DFT results

Ca₃Rh₇Zn₂ (R3̄m)
functional: r2SCAN
nearest neighbours (Rh–Zn): 2.55 Å
nearest neighbours (Rh–Rh): 2.61 Å
nearest neighbours (Ca–Rh): 3.03 Å
nearest neighbours (Ca–Zn): 3.09 Å

Ac₂MgIrO₆ (P2₁/c)
functional: r2SCAN
nearest neighbours (Ir–O): 1.99 Å
nearest neighbours (Mg–O): 2.03 Å
nearest neighbours (Ac–O): 2.55 Å

Zr₈C₃Bi₂N₃ (P3̄m1)
functional: r2SCAN
nearest neighbours (Zr–C): 2.26 Å
nearest neighbours (Zr–N): 2.29 Å
nearest neighbours (Zr–Bi): 3.12 Å

Sr₃Au₂Sn (P4/mmm)
functional: r2SCAN
nearest neighbours (Sr–Au): 3.31 Å
nearest neighbours (Sr–Sn): 3.47 Å